DFT results

Task: estimate the r2SCAN+rVV10 result for bismuth scandium sulfide (Bi3ScS6) (P21/m, #11).
Answer: bulk modulus 48 GPa

Q: What does r2SCAN, from the optical spectrum give for yttrium aluminum carbide (YAlC) (Cmcm, #63)?
A: The free-carrier plasma energy is 2.73 eV.

Q: What does r2SCAN meta-GGA give for potassium calcium lanthanum fluoride (KCa2LaF8) (I4/mmm, #139)?
A: The volume is 15.1 Å3/atom.

Q: What does r2SCAN+rVV10 give for vacancy-ordered double perovskite cesium hexachlorotungstate(IV) (remark: the magnetic order is undecided)?
A: The maximum local moment m_max is 1.18 μ_B, the saturation magnetisation μ_0M_s is 0.00 T and the energy of the lowest non-ferromagnetic order relative to the ferromagnetic state is -1 meV per magnetic atom.

Task: estimate the HSEsol result for barium strontium oxide (BaSrO2) (R-3m, #166).
Answer: calculated energy band gap 3.85 eV

Task: estimate the HSE06 hybrid DFT result for bismuth gold oxide (BiAuO2) (C2/c, #15).
Answer: magnetic moment per atom 0.00 Bohr magnetons per atom

Task: estimate the r2SCAN meta-GGA result for tin vanadium oxide (SnV4O12) (C2, #5) (remark: without LO-TO splitting).
Answer: ω_max(Γ) 1062 1/cm

Task: estimate the r2SCAN meta-GGA result for Sc3Bi2Se (P-3m1).
Answer: mean interband contribution to Im ε between 800 and 2500 nm 16.0, spectrally averaged (700–1350 nm) volume-normalised absorption of a small nanosphere in water 5.8 μm² per μm³ and spectrally averaged (400–700 nm) volume-normalised absorption of a small nanosphere in water 14.3 μm² per μm³

Task: estimate the r2SCAN0 result for barium zincate (BaZnO2) (P3121, #152).
Answer: heat of formation -2.29 eV per atom

Task: estimate the r2SCAN meta-GGA result for Cu2Al2TeS3 (C2, #5).
Answer: ρ 4.13 g/cc, energy relative to competing phases 46 meV/atom and cohesive energy per atom 4.05 eV per atom

Task: estimate the r2SCAN meta-GGA result for a (001) slab of Ca4Cu intermetallic (C2/m, #12).
Answer: workfunction 2.84 eV

Q: What does r2SCAN+rVV10 give for Pb2YSbO6 (C2/c)?
A: The shear elastic modulus is 59 GPa and the E is 154 GPa.